Computed values

When GdHgRbS<sub>3</sub> in Cmcm, #63 is calculated with DFT-r2SCAN, the largest local moment is 6.96 Bohr magnetons, the spontaneous magnetization is 0.00 T and the energy by which FM order is favored over the best competing order is -2 meV per magnetic atom.
When Ba<sub>2</sub>CoFeO<sub>6</sub> in Cc, #9 is calculated with r²SCAN+U, the largest local moment is 2.88 Bohr magnetons, the spontaneous magnetization is 0.00 T and the energy by which FM order is favored over the best competing order is -19.1 meV per magnetic atom.
When Fe<sub>2</sub>LiO<sub>4</sub>Rb in P2<sub>1</sub>, #4 is calculated with DFT-r2SCAN, the largest local moment is 3.52 Bohr magnetons, the spontaneous magnetization is 0.00 T and the energy by which FM order is favored over the best competing order is -426 meV per magnetic atom.
When Pb2VCl6 in Fm-3m is calculated with DFT-PBE, the largest local moment is 2.06 Bohr magnetons, the spontaneous magnetization is 0.00 T, the unsigned degree of spin polarisation at E<sub>F</sub> is 0.0 % and the energy by which FM order is favored over the best competing order is -10 meV per magnetic atom.
When La3Ni in Pnma is calculated with DFT-r2SCAN, the largest local moment is 0.04 Bohr magnetons, the spontaneous magnetization is 0.04 T, the unsigned degree of spin polarisation at E<sub>F</sub> is 12 % and the energy by which FM order is favored over the best competing order is 0.0 meV per magnetic atom.
We ran DFT-r2SCAN on EuMnO<sub>2</sub> in P4/mmm, #123 and found that its largest local moment is 6.58 Bohr magnetons and its spontaneous magnetization is 0.67 T.
We ran DFT-r2SCAN on Mn<sub>2</sub>Os in Cmcm, #63 and found that its largest local moment is 3.42 Bohr magnetons, its spontaneous magnetization is 0.00 T, its unsigned degree of spin polarisation at E<sub>F</sub> is 0.0 % and its energy by which FM order is favored over the best competing order is -298.8 meV per magnetic atom.
When Co<sub>2</sub>FeMn in Fm-3m, #225 is calculated with DFT-r2SCAN, the largest local moment is 3.15 Bohr magnetons, the spontaneous magnetization is 2.31 T, the unsigned degree of spin polarisation at E<sub>F</sub> is 21 % and the energy by which FM order is favored over the best competing order is 260 meV per magnetic atom.
When Cu<sub>2</sub>MnO<sub>4</sub> in Cmmm, #65 is calculated with DFT-r2SCAN, the largest local moment is 2.55 Bohr magnetons, the spontaneous magnetization is 0.16 T, the unsigned degree of spin polarisation at E<sub>F</sub> is 84 % and the energy by which FM order is favored over the best competing order is 4 meV per magnetic atom.
We ran DFT-r2SCAN on CrLaS<sub>3</sub> in Cmcm, #63 and found that its largest local moment is 2.76 Bohr magnetons, its spontaneous magnetization is 0.35 T and its energy by which FM order is favored over the best competing order is 3.5 meV per magnetic atom.
When EuPdAl2 in Cmcm is calculated with DFT-r2SCAN, the largest local moment is 6.78 Bohr magnetons, the spontaneous magnetization is 0.99 T, the unsigned degree of spin polarisation at E<sub>F</sub> is 48 % and the energy by which FM order is favored over the best competing order is 2 meV per magnetic atom.
We ran DFT-r2SCAN on Co<sub>4</sub>ScSnTi<sub>2</sub> in I4/mmm, #139 (remark: the magnetic order is undecided) and found that its largest local moment is 1.32 Bohr magnetons, its spontaneous magnetization is 0.00 T, its unsigned degree of spin polarisation at E<sub>F</sub> is 0.0 % and its energy by which FM order is favored over the best competing order is -0.7 meV per magnetic atom.